Computed values

OSG (SiCOH) with one methyl group per Si atom (modeled as Si₂₂C₂₂O₃₃H₆₆), reaction Si-O + HCl → Si-Cl + H-O of one molecule with one Si-O bond, at one 1.64 Å bond picked for a low transition state, with the attacked Si bonded to O at 1.61, O at 1.64, O at 1.64 and C at 1.84 Å, and the leaving O to 2 Si at an angle of 127° to the bond | PBE0-D3(BJ) on r²SCAN+rVV10 geometries (remark: barely checked against measurements; the glass is a bond-switching model; probably about 0.2 eV too low, to judge by coupled cluster on molecules) | energy of the activated complex relative to the free gas and the bare glass 0.94 eV | E_act with respect to the molecule's most favorable state next to the bond 1.42 eV
clean (111) facet of Cu, reaction [C4H9S]* + Ru(tmm)(CO)3 → [C4H9S]Ru(tmm)(CO)2* + CO (Ru(tmm)(CO)3 = tricarbonyl(trimethylenemethane)ruthenium) at a full inhibitor layer of butanethiol (bound by BuSH → C4H9S* + ½ H2; 6.1 per nm²), less one molecule per cell,, 1.48 nm² of surface per supercell | rev-vdW-DF2//r²SCAN+rVV10 (remark: not checked against measurements; a higher saddle may lie on the way; from a constrained structure, not a true saddle) | apparent barrier (transition state vs. separated reactants) 2.69 eV | transition-state energy relative to the adsorbed state 3.17 eV
bare TiN(100), reaction Ru(tmm)(CO)3 → Ru(tmm)(CO)2* + CO* (Ru(tmm)(CO)3 = tricarbonyl(trimethylenemethane)ruthenium) at a full inhibitor layer of trichloro(propyl)silane (bound by Si(nPr)Cl3 → SiC3H7Cl2* + Cl*; 1.7 per nm²), 1.78 nm² cell | rev-vdW-DF2//r²SCAN+rVV10 (remark: not checked against measurements; from a constrained structure, not a true saddle) | apparent barrier (transition state vs. separated reactants) 0.64 eV | transition-state energy relative to the adsorbed state 1.53 eV | ΔETS = ETS(with inhibitor) − ETS(without inhibitor), best site on each surface 0.94 eV
bare W(110), reaction [C2H5S]* + Hf(NMe2)4 → NMe2* + [C2H5S]Hf(NMe2)3 (Hf(NMe2)4 = tetrakis(dimethylamido)hafnium) at a full inhibitor layer of ethanethiol (bound by EtSH → C2H5S* + ½ H2; 6.1 per nm²), less one molecule per cell,, 1.48 nm² cell | rev-vdW-DF2//r²SCAN+rVV10 (remark: not checked against measurements; from a constrained structure, not a true saddle) | apparent barrier (transition state vs. separated reactants) 1.54 eV | transition-state energy relative to the adsorbed state 2.01 eV
amorphous Si₃N₄ film surface with NH₂ and NH site densities of 4.3 and 4.3 nm⁻², respectively, reaction [C5H7O2]* + Hf(NMe2)4 → NMe2* + [C5H7O2]Hf(NMe2)3 (Hf(NMe2)4 = tetrakis(dimethylamido)hafnium) at a full inhibitor layer of acetylacetone (enol) (bound by Hacac + NH2* → C5H7O2* + NH3; 3.4 per nm²), less one molecule per cell,, 1.16 nm² of surface per supercell | ωB97M-V//r²SCAN+rVV10 (remark: not checked against measurements; from a constrained structure, not a true saddle; its edge-sharing tetrahedra may be unusually reactive; one patch of a glass that a learned potential made; the slab has a lower form) | apparent barrier (transition state vs. separated reactants) 2.80 eV | transition-state energy relative to the adsorbed state 3.91 eV
amorphous HfO₂ with 6.7 OH/nm², reaction O-H* + Hf(NMe2)4 → O-Hf(NMe2)3* + HNMe2 (Hf(NMe2)4 = tetrakis(dimethylamido)hafnium) at a full inhibitor layer of pivalic acid (bound by tBuCOOH + OH* → C5H9O2* + H2O; 3.3 per nm²), 1.19 nm² of surface per supercell | r²SCAN+rVV10 (remark: not checked against measurements; a surface atom is drawn up, over an unknown barrier; an unconfirmed saddle; one patch of a glass that a learned potential made) | apparent barrier (transition state vs. separated reactants) 1.88 eV | transition-state energy relative to the adsorbed state 2.52 eV | ΔETS = ETS(with inhibitor) − ETS(without inhibitor), best site on each surface 3.94 eV
bare Mo(110), reaction GaCl3 → GaCl2* + Cl* at a full inhibitor layer of butanethiol (bound by BuSH → C4H9S* + ½ H2; 5.9 per nm²), 1.54 nm² cell | r²SCAN+rVV10 (remark: not checked against measurements; other bonds change too; the inhibitors move aside, over an unknown barrier; the top may be a constrained point on the way into the layer) | apparent barrier (transition state vs. separated reactants) 1.45 eV
amorphous SiO2 with 4.1 OH per nm², reaction [C4H11O2Si]* + Ru(tmm)(CO)3 → [C4H11O2Si]Ru(tmm)(CO)2* + CO (Ru(tmm)(CO)3 = tricarbonyl(trimethylenemethane)ruthenium) at a full inhibitor layer of butyltrihydroxysilane (bound by Si(nBu)(OH)3 + H* → SiC4H11O2* + H2O; 2.8 per nm²), less one molecule per cell,, 1.45 nm² cell | HSE06-D3(BJ)//r²SCAN+rVV10 (remark: not checked against measurements; from a constrained structure, not a true saddle; one patch of a glass that a learned potential made; the slab has a lower form) | apparent barrier (transition state vs. separated reactants) 1.27 eV | transition-state energy relative to the adsorbed state 1.93 eV